Computed values

With rev-vdW-DF2, we obtain for the band of the O-H stretch of hydrogen-bonded OH bonded to Ga and In (one mode per cell) at the reacting site before the step O-H* + WF6 → O-WF5* + HF on amorphous InGaZnO4 slab bearing 6.9 OH per square nanometer of surface (cell area 1.2 nm²) (remark: such values missed their lab check in r2SCAN+rVV10; one small patch, and a learned potential made the glass) a harmonic vibrational frequency of 3225 cm^-1.